Simulation summary

We ran r2SCAN+rVV10 on initially bare Ni(100), after adsorbing 12.5 N per nm² (0.96 nm² cell) (remark: a lower structure may exist; a rebuilt layer, which a real surface needn't reach; from a provisional projection; its electronic state is in doubt; the slab may be too thin) and found that its mean ICOHP in the starting surface of the nickel–nickel back bonds that remain intact, surface Ni subsequently bonded to 1 added N is -1.01 eV and its mean ICOHP of remaining nickel–nickel back bonds after the modification at surface Ni attached to 1 added N is -0.81 eV.
We ran r2SCAN+rVV10 on initially bare NiAl(110), after adsorbing 4.3 N per nm² (0.92 nm² cell) (remark: a rebuilt layer, which a real surface needn't reach; from a provisional projection) and found that its initial-state average ICOHP of the back bonds to Ni left unbroken, for surface Al that gains 1 added N neighbors is -1.36 eV and its post-modification mean ICOHP of surviving back bonds to Ni at surface Al bonded to 1 added N is -1.27 eV.